Compound & Space group & Functional & Formation energy [eV per atom] \\
\hline
HoPdGa2 & Cmcm, no. 63 & DFT-r2SCAN & -0.86 \\
orthorhombic MoZr$_{3}$Si$_{4}$O$_{16}$ & Pmm2 & DFT-r2SCAN & -3.13 \\
hexagonal Al$_{7}$Sc$_{2}$NaC$_{7}$ & P$\bar{6}$m2 & DFT-r2SCAN & -0.39 \\
kyawthuite (bismuth antimonate) & C2/c & DFT-r2SCAN & -1.52 \\
orthorhombic Be$_{2}$MgCl$_{6}$ & Fdd2 & DFT-r2SCAN & -1.79 \\
rhombohedral Mn$_{3}$Y$_{2}$Te$_{3}$O$_{18}$ & R32 & r²SCAN+rVV10 & -2.00 \\
monoclinic Fe$_{2}$Ba$_{2}$SiO$_{7}$ & P2$_{1}$ & r²SCAN+U & -2.65 \\
orthorhombic Ag$_{15}$Ba$_{16}$Sb$_{15}$PH & Amm2 & HSEsol & -0.90 \\
rhombohedral YNaCs$_{2}$Br$_{6}$ & R$\bar{3}$m & DFT-r2SCAN & -2.10 \\
triclinic Ti$_{5}$ZrN$_{5}$ & P1 & DFT-r2SCAN & -1.81 \\
cubic ordered Sr$_{3}$Ge$_{0.75}$Si$_{0.25}$O$_{2}$ & I23 & DFT-r2SCAN & -2.18 \\
Pd3Pt3GeSb2 & P-62m & DFT-r2SCAN & -0.39 \\
orthorhombic Ni$_{3}$Co$_{13}$ & Amm2 & DFT-r2SCAN & 0.01 \\
Ca3HgZn2Al10Te20 & P1 & DFT-r2SCAN & -0.75 \\
orthorhombic HfAc$_{2}$Se$_{5}$ & Pnma & DFT-r2SCAN & -2.08 \\
monoclinic WKO$_{3}$F & P2$_{1}$/m & DFT-r2SCAN & -2.55 \\
hexagonal ordered SrGa$_{0.5}$Al$_{0.5}$ & P6$_{3}$/mmc & r²SCAN+rVV10 & -0.37 \\
monoclinic Ni$_{6}$Cs$_{4}$BC$_{27}$Te$_{8}$ & Pm & DFT-r2SCAN & -0.21 \\
monoclinic ReW$_{2}$Ba$_{2}$TlO$_{12}$ & C2/c & DFT-r2SCAN & -2.46 \\
orthorhombic Ta$_{2}$HfC$_{3}$ & Immm & DFT-PBEsol & -0.81 \\
cubic Cu$_{6}$YTl$_{8}$LiF$_{24}$ & Pm$\bar{3}$ & DFT-r2SCAN & -2.21 \\
tetragonal Cu$_{4}$LaP$_{2}$ & P4$_{2}$/mnm & DFT (LDA) & -0.55 \\
Mg2Ir & I4/mmm & DFT-r2SCAN & -0.35 \\
Sr3O2Te & Immm & r²SCAN+rVV10 & -2.68 \\